First-principles data

1. alpha-Al2O3 (#167), B-on-O substitution: DFT-r2SCAN N_unpaired (q = -2) 1, N_unpaired (q = -3) 0.0, μ_B in the PAW sphere at defect charge state q = +2 0.35 μ_B, μ_B in the PAW sphere at defect charge state q = 0 0.36 μ_B, μ_B in the PAW sphere at defect charge state q = -2 0.32 μ_B
2. CuAu-ordered GaAlAs2 (#115), W-on-Ga substitution, an ordered alloy: DFT-r2SCAN (remark: the spin is unsure) N_unpaired (q = +1) 2, μ_W in the PAW sphere at defect charge state q = +1 1.62 μ_B
3. rhombohedral AlF3, Zr-on-Al substitution: DFT-r2SCAN (remark: the spin is unsure) N_unpaired (q = +1) 0.0, N_unpaired (q = 0) 1, N_unpaired (q = -1) 0.0, μ_Zr in the PAW sphere at defect charge state q = 0 0.78 μ_B
4. tetragonal GeO2, Al-on-Ge substitution: DFT-r2SCAN N_unpaired (q = 0) 1, N_unpaired (q = -1) 0.0
5. cubic Y2O3 (#206), B-on-Y substitution, on the 8a site with 6 O neighbours at a mean 2.28 Å: DFT-r2SCAN N_unpaired (q = +4) 0.0, N_unpaired (q = +1) 1, N_unpaired (q = 0) 0.0
6. zinc blende AlAs, interstitial Ru: DFT-r2SCAN (remark: the spin is unsure; a lower state may be missing) N_unpaired (q = +2) 0.0, N_unpaired (q = +1) 1, N_unpaired (q = 0) 2, μ_Ru in the PAW sphere at defect charge state q = +1 0.77 μ_B, μ_Ru in the PAW sphere at defect charge state q = 0 1.48 μ_B
7. h-BN, interstitial O: r2SCAN+rVV10 (remark: the spin is unsure; a lower state may be missing) N_unpaired (q = 0) 0.0, N_unpaired (q = -1) 1, N_unpaired (q = -2) 0.0, μ_O in the PAW sphere at defect charge state q = -1 0.48 μ_B
8. zinc blende ZnSe, interstitial Co: DFT-r2SCAN (remark: a lower state may be missing) N_unpaired (q = +2) 3, N_unpaired (q = +1) 2, μ_Co in the PAW sphere at defect charge state q = +2 2.34 μ_B, μ_Co in the PAW sphere at defect charge state q = +1 1.88 μ_B
9. In3AlAs4 (#215), interstitial Ru, an ordered alloy: r2SCAN+rVV10 (remark: the spin is unsure; a lower state may be missing) N_unpaired (q = +2) 0.0, N_unpaired (q = +1) 1, N_unpaired (q = 0) 2, μ_Ru in the PAW sphere at defect charge state q = +1 0.80 μ_B, μ_Ru in the PAW sphere at defect charge state q = 0 1.52 μ_B
10. beta-Ga2O3, Na-on-Ga substitution, on the 4i site with 6 O neighbours at a mean 1.99 Å: DFT-r2SCAN N_unpaired (q = 0) 0.0, N_unpaired (q = -1) 1, N_unpaired (q = -2) 0.0
11. GaAl7N8 (#8), Mg-on-Ga substitution, an ordered alloy: DFT-r2SCAN N_unpaired (q = 0) 1, N_unpaired (q = -1) 0.0
12. rhombohedral BaTiO3 (#160), B-on-O substitution: DFT-r2SCAN (remark: the spin is unsure) N_unpaired (q = +5) 0.0, N_unpaired (q = -2) 1, N_unpaired (q = -3) 0.0, μ_B in the PAW sphere at defect charge state q = -2 0.26 μ_B